CdSe in F-43m, in shear on (111) along [11-2], other stresses relaxed; DFT (r2SCAN); ρv² of the slowest elastic wave under 42% shear strain: 1.6 GPa